DFT results

compound & system & theory & remark & result \\
\hline
polar orthorhombic (Pca21) ZrO2 with Se on 3.12% of the anion sites & stress-free, Zr32O62Se2 cell, uniform polarization reversal with the polar and spacer layers swapping roles & HSE06 on r²SCAN+rVV10 geometries & - & calculated E$_g$ (at the transition state) 3.1 eV \\
Li/Si co-doped zinc-blende GaN (4.17% Li and 8.33% Si, as fractions of cation sites) & unstressed, disorder represented by a single Ga$_{42}$Si$_4$Li$_2$N$_{48}$ quasirandom cell & DFT-LDA & the same calculation in HSE06 missed its lab check & calculated E$_g$ (counting any defect levels) 1.5 eV \\
HfO$_2$:Gd,F (antipolar Pbca, Gd = 12.5% of cations, F = 6.25% of anions) & unstressed, disorder represented by a single Hf$_{28}$Gd$_4$O$_{60}$F$_4$ quasirandom cell & r2SCAN meta-GGA & not checked against measurements; 4f levels left out & calculated E$_g$ (counting any defect levels) 4.8 eV \\
polar orthorhombic (Pca21) Hf0.5Zr0.5O2 with Ga on 3.12% of the cation sites and P on 3.12% of the cation sites & stress-free, one quasi-random Hf15Zr15GaPO64 cell, uniform polarization reversal with oxygen crossing the cation planes, through Pbcm & HSE06 on r²SCAN+rVV10 geometries & - & calculated E$_g$ (at the transition state) 5.3 eV \\
wurtzite AlN with Mg on 25% of the cation sites and V on 12.5% of the cation sites & stress-free, one quasi-random Al30Mg12V6N48 cell, lowest unconstrained path found for polarization reversal in 48 formula units & HSE06 on r²SCAN+rVV10 geometries & - & calculated E$_g$ (at the transition state) 1.6 eV \\
Ca/Si co-doped zinc-blende Al$_{0.67}$Sc$_{0.33}$N (2.08% Ca and 2.08% Si, as fractions of cation sites) & unstressed, disorder represented by a single Al$_{30}$Sc$_{16}$SiCaN$_{48}$ quasirandom cell & HSE06 on r²SCAN+rVV10 geometries & this method missed its lab check & calculated E$_g$ (counting any defect levels) 3.5 eV \\
antipolar orthorhombic (Pbca) Hf0.5Zr0.5O2 with N on 3.12% of the anion sites and compensating vacancies on 1.56% of the O sites & clamped to the polar phase's (111) plane at 0% biaxial strain, in its own lowest orientation, one quasi-random Hf16Zr16O61N2 cell & DFT-LDA & not checked against measurements & calculated E$_g$ (counting any defect levels) 3.2 eV \\
layered hexagonal phase of GaN containing lithium at 2.08% and hafnium at 4.17% of the cation sites, constrained to stay flat & unstressed, disorder represented by a single Ga$_{45}$Hf$_2$LiN$_{48}$ quasirandom cell & HSE06 on r²SCAN+rVV10 geometries & this method missed its lab check & calculated E$_g$ (counting any defect levels) 2.6 eV \\
a bilayer of H-MoSeTe (Te-Mo-Se from the bottom) on H-MoSeTe (Se-Mo-Te from the bottom) in AbA BaB stacking & sites lettered from the bottom, anions in capitals & rev-vdW-DF2 with spin-orbit coupling & not checked against measurements & calculated E$_g$ 1.0 eV \\
polar orthorhombic (Pca21) ZrO2 with Ca on 6.25% of the cation sites and Mo on 6.25% of the cation sites & stress-free, one quasi-random Zr28Ca2Mo2O64 cell, lowest unconstrained path found for polarization reversal in 32 formula units & HSE06 on r²SCAN+rVV10 geometries & - & calculated E$_g$ (at the transition state) 3.4 eV \\
antiparallel (AP) GaSe-type InS on ZrSe$_2$, stacked AbC BaaB from bottom to top & stacking sequence read from the bottom up, capital letters denote anions, lattice-matched by strain & optB86b-vdW & not checked against measurements & calculated E$_g$ 0.6 eV \\
BeO, layered hexagonal, buckling suppressed by constraint, Mg dopant on 8.33% of cation sites & unstressed, disorder represented by a single Be$_{44}$Mg$_4$O$_{48}$ quasirandom cell & HSE06 on r²SCAN+rVV10 geometries & this method missed its lab check & calculated E$_g$ (counting any defect levels) 7.4 eV \\
wurtzite AlN with Ca on 16.7% of the cation sites and Si on 16.7% of the cation sites & (0001) film at -3% biaxial strain, one quasi-random Al32Ca8Si8N48 cell, uniform polarization reversal through the layered hexagonal structure & HSE06 on r²SCAN+rVV10 geometries & - & calculated E$_g$ (at the transition state) 2.5 eV \\
Ca-substituted polar orthorhombic Hf$_{0.75}$Zr$_{0.25}$O$_2$ with Ca on 6.25% of cation sites and 3.12% of the O sites vacant to compensate it & unstressed, disorder represented by a single Hf$_{23}$Zr$_7$Ca$_2$O$_{62}$ quasirandom cell & HSE06 on r²SCAN+rVV10 geometries & not checked against measurements & calculated E$_g$ (counting any defect levels) 5.1 eV \\
polar orthorhombic ZrO$_2$ (space group Pca2_1) with 3.12% of the cations replaced by Sc and 3.12% by V & stress-free, single Zr$_{30}$ScVO$_{64}$ special quasirandom structure, collective polarization reversal through the Pbcm intermediate with oxygen crossing the cation planes & HSE06 on r²SCAN+rVV10 geometries & - & calculated E$_g$ (at the transition state) 3.2 eV \\
Sn-substituted perovskite BaZrO$_3$ (4 Sn on Zr sites per 8 formula units) & P42/mmc, one SQS, σ$_{ij}$ = 0 & HSE06 on r²SCAN+rVV10 geometries & not checked against measurements & calculated E$_g$ 4.7 eV \\